{"compound": "monoclinic hafnia", "system": "W_Hf–O_i pair, charge -1, spin 1/2, about C1 symmetry, nucleus: O with 1 W at 2.01 Å, 2 Hf at 2.14 to 2.22 Å and 1 O at 2.26 Å, part of the defect, 2.01 Å from the atom with the most spin", "method": "HSE06", "principal component of A(¹⁷O) with the smallest absolute value [MHz]": 0.67, "¹⁷O A-tensor eigenvalue of intermediate magnitude [MHz]": 5.85, "oxygen-17 hyperfine interaction tensor eigenvalue farthest from zero [MHz]": -17.0, "A_iso^core(¹⁷O) [MHz]": 2.54}
{"compound": "rock salt magnesium oxide", "system": "Li_Mg–Li_Mg pair, charge 0, spin 1, about D2h symmetry, nucleus: O with 5 Mg at 2.07 to 2.10 Å and 1 Li at 2.12 Å, 3.04 Å from the atom with the most spin, mean of 4 alike", "method": "HSE06", "remark": "HSE06, which gave the structure, may spread the hole too far", "principal component of A(¹⁷O) with the smallest absolute value [MHz]": -0.06, "¹⁷O A-tensor eigenvalue of intermediate magnitude [MHz]": 1.76, "oxygen-17 hyperfine interaction tensor eigenvalue farthest from zero [MHz]": -10.2, "A_iso^core(¹⁷O) [MHz]": 3.69}
{"compound": "α-quartz GeO2", "space_group": "P3121", "system": "Y on Ge's site, charge +1, spin 1, about C1 symmetry, nucleus: O with 1 Ge at 1.70 Å and 1 Y at 2.01 Å, 3.03 Å from the atom with the most spin", "method": "HSE06", "remark": "a lower, rearranged state exists; the ground state is unsure", "principal component of A(¹⁷O) with the smallest absolute value [MHz]": 0.16, "¹⁷O A-tensor eigenvalue of intermediate magnitude [MHz]": 0.44, "oxygen-17 hyperfine interaction tensor eigenvalue farthest from zero [MHz]": -5.49, "A_iso^core(¹⁷O) [MHz]": 1.57}
{"compound": "m-zirconium dioxide", "system": "Al_Zr–N_O pair, charge +1, spin 1/2, on the O site with 3 Zr at a mean 2.09 Å, about C1 symmetry, nucleus: O with 3 Zr at 2.03 to 2.19 Å, 2.84 Å from the atom with the most spin", "method": "HSE06", "remark": "this charge is never the stable one", "principal component of A(¹⁷O) with the smallest absolute value [MHz]": -3.11, "¹⁷O A-tensor eigenvalue of intermediate magnitude [MHz]": -3.22, "oxygen-17 hyperfine interaction tensor eigenvalue farthest from zero [MHz]": -12.5, "A_iso^core(¹⁷O) [MHz]": 2.36}
{"compound": "monoclinic gallium(III) oxide", "system": "Mg_Ga–Zn_Ga pair, charge 0, spin 1, on the Ga site with 4 O at a mean 1.84 Å and the Ga site with 6 O at a mean 2.00 Å, about C1 symmetry, nucleus: O with 2 Ga at 1.90 to 2.06 Å and 1 Zn at 2.01 Å, 3.15 Å from the atom with the most spin", "method": "HSE06", "remark": "the ground state is unsure", "principal component of A(¹⁷O) with the smallest absolute value [MHz]": 23.9, "¹⁷O A-tensor eigenvalue of intermediate magnitude [MHz]": 24.1, "oxygen-17 hyperfine interaction tensor eigenvalue farthest from zero [MHz]": -147, "A_iso^core(¹⁷O) [MHz]": 49.0}
{"compound": "α-aluminum oxide", "system": "Nb_Al, charge +1, spin 1/2, about C1 symmetry, nucleus: O with 3 Al at 1.86 to 2.03 Å and 1 Nb at 2.09 Å, 2.09 Å from the atom with the most spin", "method": "HSE06", "principal component of A(¹⁷O) with the smallest absolute value [MHz]": 0.76, "¹⁷O A-tensor eigenvalue of intermediate magnitude [MHz]": 1.29, "oxygen-17 hyperfine interaction tensor eigenvalue farthest from zero [MHz]": -12.6, "A_iso^core(¹⁷O) [MHz]": 2.29}
{"compound": "sinoite (disilicon dinitride oxide)", "system": "Al_Si–O_N pair, charge +1, spin 1/2, about C1 symmetry, nucleus: O with 2 Si at 1.73 Å and 1 Al at 1.85 Å, part of the defect, 2.89 Å from the atom with the most spin", "method": "HSE06", "principal component of A(¹⁷O) with the smallest absolute value [MHz]": 0.79, "¹⁷O A-tensor eigenvalue of intermediate magnitude [MHz]": 1.37, "oxygen-17 hyperfine interaction tensor eigenvalue farthest from zero [MHz]": 1.50, "A_iso^core(¹⁷O) [MHz]": -0.12}
{"compound": "alpha-quartz SiO2", "space_group": "P3221", "system": "Mg on Si's site next to interstitial K, charge 0, spin 1/2, about C1 symmetry, nucleus: O with 2 Si at 1.64 to 1.66 Å and 1 K at 2.77 Å, 5.01 Å from the atom with the most spin", "method": "HSE06", "remark": "HSE06, which gave the structure, may spread the hole too far", "principal component of A(¹⁷O) with the smallest absolute value [MHz]": -5.39, "¹⁷O A-tensor eigenvalue of intermediate magnitude [MHz]": -5.50, "oxygen-17 hyperfine interaction tensor eigenvalue farthest from zero [MHz]": -10.7, "A_iso^core(¹⁷O) [MHz]": 1.18}
{"compound": "wurtzite zinc oxide", "space_group": "P63mc, no. 186", "system": "Ir_Zn, charge +2, spin 1/2, about Cs symmetry, nucleus: O with 4 Zn at 1.94 to 1.98 Å, 3.93 Å from the atom with the most spin", "method": "HSE06", "remark": "sensitive to the k-mesh; rough, as it's sensitive to the k-mesh", "principal component of A(¹⁷O) with the smallest absolute value [MHz]": -2.33, "¹⁷O A-tensor eigenvalue of intermediate magnitude [MHz]": -2.54, "oxygen-17 hyperfine interaction tensor eigenvalue farthest from zero [MHz]": -5.80, "A_iso^core(¹⁷O) [MHz]": 0.68}
{"compound": "ordered Hf0.5Zr0.5O2", "space_group": "Pc, no. 7", "system": "Ta_Hf, polar orthorhombic phase, Hf and Zr in alternate (001) planes, charge -2, spin 1/2, about C1 symmetry, nucleus: O with 1 Hf at 2.06 Å, 2 Zr at 2.07 to 2.51 Å and 1 Ta at 2.10 Å, 2.1 Å from the atom with the most spin", "method": "HSE06", "remark": "this charge is never the stable one", "principal component of A(¹⁷O) with the smallest absolute value [MHz]": 3.48, "¹⁷O A-tensor eigenvalue of intermediate magnitude [MHz]": 5.77, "oxygen-17 hyperfine interaction tensor eigenvalue farthest from zero [MHz]": -8.99, "A_iso^core(¹⁷O) [MHz]": 2.02}
{"compound": "rutile tin dioxide", "system": "Cd_Sn, charge +1, spin 3/2, about C1 symmetry, nucleus: O with 2 Sn at 2.12 to 2.13 Å and 1 Cd at 2.31 Å, with the most spin, mean of 2 alike", "method": "HSE06", "principal component of A(¹⁷O) with the smallest absolute value [MHz]": 26.8, "¹⁷O A-tensor eigenvalue of intermediate magnitude [MHz]": 27.4, "oxygen-17 hyperfine interaction tensor eigenvalue farthest from zero [MHz]": -101, "A_iso^core(¹⁷O) [MHz]": 36.6}
{"compound": "rutile TiO2", "space_group": "P42/mnm", "system": "Tc on Ti's site, charge +1, spin 1, about C2 symmetry, nucleus: O with 2 Ti at 1.94 Å and 1 Tc at 2.04 Å, 2.04 Å from the atom with the most spin", "method": "HSE06", "principal component of A(¹⁷O) with the smallest absolute value [MHz]": -2.37, "¹⁷O A-tensor eigenvalue of intermediate magnitude [MHz]": 2.72, "oxygen-17 hyperfine interaction tensor eigenvalue farthest from zero [MHz]": 3.39, "A_iso^core(¹⁷O) [MHz]": 0.66}
{"compound": "hafnon (hafnium silicate)", "system": "B_Si–B_Si pair, charge -1, spin 1/2, about C1 symmetry, nucleus: O with 1 B at 1.45 Å and 2 Hf at 2.13 to 2.23 Å, 2.51 Å from the atom with the most spin", "method": "HSE06", "remark": "this charge is never the stable one", "principal component of A(¹⁷O) with the smallest absolute value [MHz]": 3.42, "¹⁷O A-tensor eigenvalue of intermediate magnitude [MHz]": 3.69, "oxygen-17 hyperfine interaction tensor eigenvalue farthest from zero [MHz]": -15.9, "A_iso^core(¹⁷O) [MHz]": 5.22}
{"compound": "cubic yttria", "system": "Al_Y–V_O pair, charge +1, spin 1/2, on the Y site with 6 O at a mean 2.28 Å, about C1 symmetry, nucleus: O with 4 Y at 2.20 to 2.36 Å, 6.09 Å from the atom with the most spin", "method": "HSE06", "principal component of A(¹⁷O) with the smallest absolute value [MHz]": -8.78, "¹⁷O A-tensor eigenvalue of intermediate magnitude [MHz]": -8.82, "oxygen-17 hyperfine interaction tensor eigenvalue farthest from zero [MHz]": -13.0, "A_iso^core(¹⁷O) [MHz]": 0.93}
{"compound": "zircon (ZrSiO4)", "system": "Al_Si–V_O pair, charge +2, spin 1/2, about C1 symmetry, nucleus: O with 1 Si at 1.62 Å and 2 Zr at 2.14 to 2.28 Å, 2.61 Å from the atom with the most spin", "method": "HSE06", "principal component of A(¹⁷O) with the smallest absolute value [MHz]": -5.03, "¹⁷O A-tensor eigenvalue of intermediate magnitude [MHz]": -5.20, "oxygen-17 hyperfine interaction tensor eigenvalue farthest from zero [MHz]": -21.6, "A_iso^core(¹⁷O) [MHz]": 4.17}